{"compound": "Ta4CN", "space_group": "C2/m", "method": "r2SCAN", "a-axis length [Å]": 11.16, "b lattice parameter [Å]": 3.098, "c [Å]": 5.369}